Simulation summary

Crystal; Case; Theory; Remark; Result
splitting of an adsorbed H₂ molecule into 2 H adatoms on C-precovered Mo(321), C coverage 7.2 nm⁻²; 1.11 nm² cell; rev-vdW-DF2; "this method missed its lab check on clean surfaces' barriers; the surface itself rearranges"; "intrinsic activation energy of the surface step, from the adsorbed reactant 0.08 eV; reverse activation barrier from the separately adsorbed products 0.81 eV; apparent activation energy relative to the gas-phase reactant -0.42 eV"
C–H activation step C5H6(a) → C5H5(a) + H(a) on ruthenium (10-15); -; optB88-vdW//rev-vdW-DF2; the same calculation in rev-vdW-DF2 missed its lab check; "intrinsic activation energy of the surface step, from the adsorbed reactant 0.58 eV; apparent activation energy relative to the gas-phase reactant -2.17 eV"
the reaction SiHF* → SiH* + F* on Ir(211); -; r2SCAN+rVV10//rev-vdW-DF2; the same calculation in rev-vdW-DF2 missed its lab check; intrinsic activation energy of the surface step, from the adsorbed reactant 1.00 eV
bond scission of adsorbed CH₃I that gives CH₃* and I* on rhodium (111); -; r2SCAN+rVV10//rev-vdW-DF2; "the same calculation in rev-vdW-DF2 missed its lab check; the slab's lower magnetic state isn't used"; "intrinsic activation energy of the surface step, from the adsorbed reactant 0.38 eV; apparent activation energy relative to the gas-phase reactant -1.02 eV"